First-principles data

Within r2SCAN+rVV10, Si(100)-(2×1) bearing one H and one OH per dimer, with the OH groups lined up along one side of the row (simulation cell with a 1.18 nm² cross-section parallel to the surface) is found to have an E_VBM − E_vac for the upper half of the slab of -4.90 eV and a lowest unoccupied state in the upper half of the slab, referenced to the vacuum level of -3.56 eV.

An In atom (neighbours O at 2.05, 2.15, 2.16 and 2.30 Å; H at 1.85 Å; nearest metal In at 3.22 Å; 1.85 Å from the defect) at an O vacancy holding two H (charge 0; as two H on metals; the missing O was bonded to 2 In, 1 Ga and 1 Zn; nearest metals In at 2.1 Å, In at 2.1 Å, Ga at 2.3 Å, Zn at 2.8 Å and Ga at 3.3 Å) in amorphous multicomponent oxide with In, Ga and Zn cations in a mole ratio of 3:1:2 was studied in r2SCAN ΔSCF (remark: not checked against measurements; a learned potential made the glass; includes a lasting rearrangement of the glass), where its In 3d core-level binding energy shift relative to the In average in the defect-free film equals 0.10 eV.

the surface reaction H2O(ads) + O(ads) → 2 OH(ads) on Si-terminated Mo3Si(110) was studied in r2SCAN+rVV10//rev-vdW-DF2 (remark: the same calculation in rev-vdW-DF2 missed its lab check; a lower minimum lies just before the saddle; the top lies below the separated reactants or products), where its activation barrier with respect to the separately adsorbed reactants equals -0.23 eV.

gaseous AlMe2F (name: fluorodimethylaluminium) was studied in binary-encounter-Bethe (BEB) theory on Hartree-Fock orbitals with an ωB97M-V threshold (remark: not checked against measurements), where its total ionisation cross section σ_ion for 100 eV electrons equals 9.19 Å², its total ionisation cross section σ_ion for 200 eV electrons equals 7.39 Å², its total ionisation cross section σ_ion for 500 eV electrons equals 4.39 Å² and its total ionisation cross section σ_ion for 1000 eV electrons equals 2.67 Å².

the gas-phase dissociative ionization e⁻ + TaCl(OMe) → Ta(OMe)⁺ + Cl + 2 e⁻ was studied in ωB97M-V//ωB97X-D3(BJ) (remark: not checked against measurements; a ground state's spin is unsure; spin-contaminated), where its E_th (thermochemical, 0 K) equals 12.07 eV.

Within detailed balance with unit sticking on r2SCAN+rVV10//rev-vdW-DF2, cyclo-C(CH2CH3)CH2CH2CH2CH2CH_ads at the Ru(0001) surface (remark: the same calculation in rev-vdW-DF2 missed its lab check on binding energies) is found to have a log10 k_des (s⁻¹) at 200 °C of -2.9, a log10 k_des (s⁻¹) at 300 °C of 0.8 and a log10 k_des (s⁻¹) at 400 °C of 3.3.

Within DFT-HSE06, scandium-doped tetragonal HfO2 (space group P42/nmc) with Sc on 12.5% of its cation sites and compensating vacancies on 3.12% of its O sites (0 GPa, Hf28Sc4O62 quasirandom supercell, single configuration) (remark: the same calculation in r2SCAN+rVV10 missed its lab check; the tetragonal cell is distorted, and is tetragonal only on average) is found to have a mean static k value at fixed strain of 34.0, a lowest eigenvalue of the clamped static dielectric tensor of 19.7, a middle principal static relative permittivity at fixed strain of 29.7 and a largest principal static ε_r at constant strain of 52.7.

Within LAK ΔSCF on r2SCAN geometries, an O atom (neighbours In at 2.13 Å (which has 5 O), Zn at 2.15 Å (4 O), In at 2.17 Å (5 O), In at 2.18 Å (5 O); 2.94 Å from the defect) at an O vacancy holding one H (charge -1; as H on metal; the missing O was bonded to 3 In and 1 Ga; nearest metals Ga at 2.0 Å, In at 2.3 Å, In at 2.3 Å, In at 2.8 Å and Zn at 3.5 Å) in amorphous In-Ga-Zn oxide (In:Ga:Zn = 3:2:1) (remark: not checked against measurements; a learned potential made the glass; it may ionize in a larger cell; metals trap two of the electrons, and in HSE06 such forms are almost never as stable as charge +1; includes a lasting rearrangement of the glass; without the cell's charged background, about 0.2 eV higher per unit of positive charge) is found to have an O 1s core-level binding energy shift relative to the O average in the defect-free film of 0.15 eV.

Within a collision-limit estimate on CCSD(T)//PBE0-D3(BJ), the gas-phase reaction GeCl2(OiPr)2 → GeCl2(OiPr) + OiPr (remark: not checked against measurements) is found to have a log₁₀ of the upper-bound high-pressure-limit rate coefficient in s⁻¹ at 200 °C of -22.1, a log₁₀ of the upper-bound high-pressure-limit rate coefficient in s⁻¹ at 300 °C of -14.6 and a log₁₀ of the upper-bound high-pressure-limit rate coefficient in s⁻¹ at 400 °C of -9.3.

Within HISS + transition-state theory with a kT/h prefactor, near-interface Si dangling bond (back bonds: 2 N, 1 O) in Si4O5N2 on Si(001) (1.9 Å into the amorphous Si4O5N2 from interface 1, total charge 0, reaction: Si-H + NH3 → Si-NH2 + H2) (remark: one path at one site in one model; a route with other bond changes is lower; an end point may not be fully relaxed; more than one step, with one saddle converged; not checked against measurements) is found to have a log10 of the backward rate constant in s⁻¹, including ZPE correction, at 125 °C of -21.6 and a log10 of the backward rate constant in s⁻¹, including ZPE correction, at 400 °C of -7.3.

Within a collision-limit estimate on r2SCAN-D4//PBE0-D3(BJ), the gas-phase reaction SbI3 → SbI2 + I (remark: not checked against measurements) is found to have a log₁₀ of the upper-bound high-pressure-limit rate coefficient in s⁻¹ at 200 °C of -4.8, a log₁₀ of the upper-bound high-pressure-limit rate coefficient in s⁻¹ at 300 °C of -0.9 and a log₁₀ of the upper-bound high-pressure-limit rate coefficient in s⁻¹ at 400 °C of 1.7.

The surface step with line direction [010] on the (100) plane of iridium in Fm-3m (Ir atom coordinated by 11 atoms within 3.25 Å, non-reconstructed (401) vicinal with single-height steps separating terraces of width 7.7 Å) was studied in DFT-PBEsol, where its outward displacement from the bulk position normal to the vicinal surface equals 0.04 Å, its average bond length change relative to bulk equals -0.8 % and its ε_d − E_F (occupied states only) equals -3.74 eV.